## KLiInCl3 (space group P21/m, monoclinic)
r2SCAN+rVV10 results
b-axis electron effective mass: 0.52 m_e
effective mass of electrons along the crystallographic a axis: 4.8 m_e
me*[001]: 18 m_e